Simulation summary

- In6ZrSc (P4/mmm): r2SCAN interband part of Im ε(ω) at a photon energy of 0.5 eV 77, interband part of Im ε(ω) at a photon energy of 0.75 eV 34, interband part of Im ε(ω) at a photon energy of 1 eV 22, interband part of Im ε(ω) at a photon energy of 1.25 eV 24, interband part of Im ε(ω) at a photon energy of 1.5 eV 26, interband part of Im ε(ω) at a photon energy of 2 eV 30